compound	symmetry	case	theory	remark	result
LiYAuTl	F-43m, no. 216	-	M06-SX	doubtful: the gap is so narrow that the bands may be crossed or inverted	calculated VBM–CBM gap 0.1 eV
InAl₂P₂As	I-4m2, no. 119	-	MACE-MPA-0 (machine-learned potential)	-	bulk modulus K 81 GPa
LiCdPSe₄	I-4, no. 82	-	DFT (r2SCAN)	-	hole effective mass mh* harmonically averaged over directions 0.824 m_e
Cu₄Co₄Pt₂MnNi	I4/mmm, no. 139	-	WC	-	average DOS within approximately ±0.4 eV of the Fermi level 0.960 states/eV per atom; spin polarization around the Fermi energy -60.41 %; maximum spin magnetic moment on a single atom 3.547 μB
chalcopyrite BeGeN₂	-	+0.8% isotropic strain within the (100) plane	DFT (PBEsol)	-	elastic strain energy 1.053 meV per atom; direction-averaged in-plane stress σip (positive for tension) 2.674 GPa
KAu₂PSe₄	I222, no. 23	pressure: 1.5 GPa	DFT (PBEsol)	-	volume 25 Å³/atom
MgGeN2	R-3m	-	DFT (r2SCAN)	-	highest Γ-point phonon frequency of the simulation cell 699.8 1/cm
Re₄S₄Te₃Se	R3m, no. 160	+1% isotropic strain within the (0001) plane	rMS-RPBEl	doubtful: the gap is so narrow that the bands may be crossed or inverted	calculated VBM–CBM gap 0.0 eV
CoNi₃Mn₂	P3m1, no. 156	-	MACE-MPA-0 (machine-learned potential)	without LO-TO splitting	maximum zone-center phonon frequency (no LO-TO splitting) 280 1/cm
B2NP	P3m1	-	WC	-	G_Hill 190.9 GPa; isotropic Young's modulus in the Voigt–Reuss–Hill (VRH) scheme 443.6 GPa; elastic stiffness c11 460.2 GPa; elastic stiffness c12 87.16 GPa; elastic stiffness c13 58.10 GPa
Sb₄Se₃	R-3m, no. 166	+2% [1-100] uniaxial strain	MACE-MPA-0+D3(BJ) (machine-learned potential)	-	volume 27 Å³/atom
Sc₃In₃ZrSe₈	R-3m, no. 166	-	optB88-vdW	doubtful: it includes the strain energy of another functional's geometry	E_f -1.3 eV atom⁻¹